| Formula | Symmetry | Method | Result |
|---|---|---|---|
| Sn$_{2}$La$_{6}$CN | Fm$\bar{3}$m, #225 | r²SCAN | electric field gradient V$_{zz}$ at N 0.00 ×10²¹ V/m² |
| Cs$_3$ZnSn$_4$ | Pmmn | r²SCAN | electric field gradient V$_{zz}$ at Zn -6.64 ×10²¹ V/m²; Zn-site field-gradient asymmetry parameter 0.52; absolute value of the nuclear quadrupole coupling constant of zinc 19.6 MHz; frequency of the uppermost Zn NQR line 5.60 MHz |
| SnLa$_{3}$LiS$_{7}$ | P6$_{3}$, #173 | r²SCAN | electric field gradient V$_{zz}$ at Li 0.00 ×10²¹ V/m²; electric field gradient V$_{zz}$ at La -9.19 ×10²¹ V/m²; La-site field-gradient asymmetry parameter 0.94; absolute value of the nuclear quadrupole coupling constant of lanthanum 45.8 MHz; frequency of the uppermost La NQR line 8.88 MHz; electric field gradient V$_{zz}$ at Sn -3.45 ×10²¹ V/m² |
| Pd6Sn2Ge | P-62m | r²SCAN | electric field gradient V$_{zz}$ at Sn 12.1 ×10²¹ V/m²; Sn-site field-gradient asymmetry parameter 0.00; electric field gradient V$_{zz}$ at Ge -0.84 ×10²¹ V/m²; Ge-site field-gradient asymmetry parameter 0.00; absolute value of the nuclear quadrupole coupling constant of germanium 4.00 MHz; frequency of the uppermost Ge NQR line 0.666 MHz |
| kutnahorite (CaMnC$_{2}$O$_{6}$) | - | r2SCAN+U | electric field gradient V$_{zz}$ at Ca -1.62 ×10²¹ V/m²; Ca-site field-gradient asymmetry parameter 0.00; absolute value of the nuclear quadrupole coupling constant of calcium 1.59 MHz; frequency of the uppermost Ca NQR line 0.342 MHz; electric field gradient V$_{zz}$ at Mn -0.91 ×10²¹ V/m²; Mn-site field-gradient asymmetry parameter 0.01 |
| ZrCuRbSe$_{2}$S | Cmcm, #63 | r²SCAN | electric field gradient V$_{zz}$ at Se 6.10 ×10²¹ V/m²; Se-site field-gradient asymmetry parameter 0.34; electric field gradient V$_{zz}$ at S 2.69 ×10²¹ V/m²; S-site field-gradient asymmetry parameter 0.64; absolute value of the nuclear quadrupole coupling constant of sulfur 4.51 MHz; frequency of the uppermost S NQR line 2.41 MHz |
| Th$_{2}$BeBaN$_{4}$ | Cmcm, #63 | r²SCAN | electric field gradient V$_{zz}$ at Ba 9.59 ×10²¹ V/m²; Ba-site field-gradient asymmetry parameter 0.85; absolute value of the nuclear quadrupole coupling constant of barium 54.7 MHz; frequency of the uppermost Ba NQR line 30.5 MHz; electric field gradient V$_{zz}$ at Be -0.95 ×10²¹ V/m²; Be-site field-gradient asymmetry parameter 0.22 |
| Fr4RbBr5 | Immm | r2SCAN+rVV10 | electric field gradient V$_{zz}$ at Rb -1.89 ×10²¹ V/m²; Rb-site field-gradient asymmetry parameter 0.79; absolute value of the nuclear quadrupole coupling constant of rubidium 6.09 MHz; frequency of the uppermost Rb NQR line 3.35 MHz |
| Ag$_{2}$CaGeSe$_{4}$ | Pmn2$_{1}$, #31 | r2SCAN+rVV10 | electric field gradient V$_{zz}$ at Ag -4.77 ×10²¹ V/m²; Ag-site field-gradient asymmetry parameter 0.91; electric field gradient V$_{zz}$ at Ca -2.09 ×10²¹ V/m²; Ca-site field-gradient asymmetry parameter 0.74; absolute value of the nuclear quadrupole coupling constant of calcium 2.06 MHz; frequency of the uppermost Ca NQR line 0.416 MHz |
| Na2CaUCl8 | P2/m | r2SCAN+U | electric field gradient V$_{zz}$ at Na 0.71 ×10²¹ V/m²; Na-site field-gradient asymmetry parameter 0.01; absolute value of the nuclear quadrupole coupling constant of sodium 1.78 MHz; frequency of the uppermost Na NQR line 0.891 MHz; electric field gradient V$_{zz}$ at Ca -4.68 ×10²¹ V/m²; Ca-site field-gradient asymmetry parameter 0.34 |
| Fe$_{4}$ZrB$_{4}$ | P4$_{2}$/nmc, #137 | r²SCAN | electric field gradient V$_{zz}$ at B -0.64 ×10²¹ V/m²; B-site field-gradient asymmetry parameter 0.52; absolute value of the nuclear quadrupole coupling constant of boron 0.625 MHz; frequency of the uppermost B NQR line 0.326 MHz |
| BaHgGa$_2$Cl$_8$ | R$\bar{3}$ | r2SCAN+rVV10 | electric field gradient V$_{zz}$ at Ba 1.30 ×10²¹ V/m²; Ba-site field-gradient asymmetry parameter 0.00; absolute value of the nuclear quadrupole coupling constant of barium 7.42 MHz; frequency of the uppermost Ba NQR line 3.71 MHz; electric field gradient V$_{zz}$ at Ga -5.76 ×10²¹ V/m²; Ga-site field-gradient asymmetry parameter 0.00 |
| Bi$_{2}$Mn$_{3}$Sr$_{2}$O$_{2}$ | I4/mmm, #139 | r²SCAN | electric field gradient V$_{zz}$ at Sr 1.93 ×10²¹ V/m²; Sr-site field-gradient asymmetry parameter 0.15; absolute value of the nuclear quadrupole coupling constant of strontium 14.2 MHz; frequency of the uppermost Sr NQR line 2.37 MHz; electric field gradient V$_{zz}$ at Bi 6.24 ×10²¹ V/m²; Bi-site field-gradient asymmetry parameter 0.22 |
| IrCr | Pnma, #62 | r²SCAN | electric field gradient V$_{zz}$ at Cr 1.44 ×10²¹ V/m²; Cr-site field-gradient asymmetry parameter 0.62; absolute value of the nuclear quadrupole coupling constant of chromium 5.23 MHz; frequency of the uppermost Cr NQR line 2.77 MHz |
| C9H19B10N | P-1 | r2SCAN+rVV10 | electric field gradient V$_{zz}$ at N -9.59 ×10²¹ V/m²; N-site field-gradient asymmetry parameter 0.26; absolute value of the nuclear quadrupole coupling constant of nitrogen 4.74 MHz; frequency of the uppermost N NQR line 3.87 MHz |
| Na$_{3}$Fr$_{2}$Br$_{5}$ | C2/m, #12 | r2SCAN+rVV10 | electric field gradient V$_{zz}$ at Fr -7.90 ×10²¹ V/m²; Fr-site field-gradient asymmetry parameter 0.03 |
| RbFeS$_{2}$O$_{8}$ | C2/m, #12 | r2SCAN+U | electric field gradient V$_{zz}$ at S -2.83 ×10²¹ V/m²; S-site field-gradient asymmetry parameter 0.20; absolute value of the nuclear quadrupole coupling constant of sulfur 4.75 MHz; frequency of the uppermost S NQR line 2.39 MHz |
| Sn$_{2}$LiNaS$_{4}$ | Fmm2, #42 | r²SCAN | electric field gradient V$_{zz}$ at Na -0.86 ×10²¹ V/m²; Na-site field-gradient asymmetry parameter 0.27; absolute value of the nuclear quadrupole coupling constant of sodium 2.17 MHz; frequency of the uppermost Na NQR line 1.10 MHz; electric field gradient V$_{zz}$ at Li 0.03 ×10²¹ V/m²; electric field gradient V$_{zz}$ at Sn -3.22 ×10²¹ V/m² |
| BaCo4Ge6 | I-42m | r²SCAN | electric field gradient V$_{zz}$ at Ba 11.9 ×10²¹ V/m²; Ba-site field-gradient asymmetry parameter 0.00; absolute value of the nuclear quadrupole coupling constant of barium 67.6 MHz; frequency of the uppermost Ba NQR line 33.8 MHz; electric field gradient V$_{zz}$ at Co 3.55 ×10²¹ V/m²; Co-site field-gradient asymmetry parameter 0.70 |
| Bi$_{4}$AuPd$_{3}$Ba$_{2}$ | P$\bar{4}$m2, #115 | r2SCAN+rVV10 | electric field gradient V$_{zz}$ at Ba -1.02 ×10²¹ V/m²; Ba-site field-gradient asymmetry parameter 0.58; absolute value of the nuclear quadrupole coupling constant of barium 5.84 MHz; frequency of the uppermost Ba NQR line 3.08 MHz |
| FrRbBr2 | R-3m | r2SCAN+rVV10 | electric field gradient V$_{zz}$ at Fr -8.71 ×10²¹ V/m²; Fr-site field-gradient asymmetry parameter 0.00; electric field gradient V$_{zz}$ at Rb 1.12 ×10²¹ V/m²; Rb-site field-gradient asymmetry parameter 0.00; absolute value of the nuclear quadrupole coupling constant of rubidium 3.61 MHz; frequency of the uppermost Rb NQR line 1.81 MHz |
| Ga$_{2}$Pd$_{3}$Sc | P$\bar{3}$m1, #164 | r²SCAN | electric field gradient V$_{zz}$ at Sc -0.64 ×10²¹ V/m²; Sc-site field-gradient asymmetry parameter 0.00; absolute value of the nuclear quadrupole coupling constant of scandium 3.41 MHz; frequency of the uppermost Sc NQR line 0.731 MHz |
| Co$_{5}$La$_{2}$B$_{4}$ | C2/m, #12 | r²SCAN | electric field gradient V$_{zz}$ at La -6.87 ×10²¹ V/m²; La-site field-gradient asymmetry parameter 0.26; absolute value of the nuclear quadrupole coupling constant of lanthanum 34.2 MHz; frequency of the uppermost La NQR line 7.28 MHz |
| Sr2LaFe3O9 | P-3m1 | r2SCAN+U | electric field gradient V$_{zz}$ at Sr 1.23 ×10²¹ V/m²; Sr-site field-gradient asymmetry parameter 0.00; absolute value of the nuclear quadrupole coupling constant of strontium 9.11 MHz; frequency of the uppermost Sr NQR line 1.52 MHz; electric field gradient V$_{zz}$ at La -4.16 ×10²¹ V/m²; La-site field-gradient asymmetry parameter 0.00 |